crystal; space group; system; functional; N(E) within ~0.4 eV of EF [states/eV per atom]
La3Ni4Ga2; C2/m; Cd(Ga), site fraction 1/6; r2SCAN; 0.745
NbPt3; I4/mmm; Va(Pt)⁰ (site 1 of 2), 36-atom host supercell; BEEF-vdW; 0.570